compound & space group & method & computed GLLB-SC direct–fundamental gap difference [eV] \\
\hline
rhombohedral MoCu$_{3}$AsSe$_{3}$ & R3m & GLLB-SC & 0.41 \\
rhombohedral thallium bismuth sulfide & R-3m & GLLB-SC & 0.00 \\
monoclinic MgBi$_{4}$S$_{7}$ & C2/m & GLLB-SC & 0.00 \\
CaPbCdF6 & P-3m1 & GLLB-SC & 0.58 \\
BaSr2Ca2Si2N6 & C2/c & GLLB-SC & 0.07 \\
orthorhombic Sn$_{2}$CaCs$_{3}$Br$_{9}$ & Ima2 & GLLB-SC & 0.00 \\
orthorhombic strontium zinc oxide & Pnma & GLLB-SC & 0.00 \\
tetragonal cadmium silicon phosphide & I-42d & GLLB-SC & 0.00 \\
Zn2As2O7 & C2/c & GLLB-SC & 0.00 \\